Computed values

[ωB97M-V/SMD//B3LYP-D4 with no outer waters] aqueous conversion of [Cu(C6H5O2)(H2O)3]⁺ (square pyramidal, doublet, ligand bound by 1 phenolic O and 1 phenolic OH, protonated at coordinated phenolic O) to [Cu(C6H5O2)(H2O)5]⁺ (octahedral, doublet, ligand bound by 1 phenolic O, protonated at phenolic O), balanced by liquid water; ligand, in any protonation state: catecholate (remark: not checked against measurements): standard Gibbs energy change at 25 °C = 12.1 kJ/mol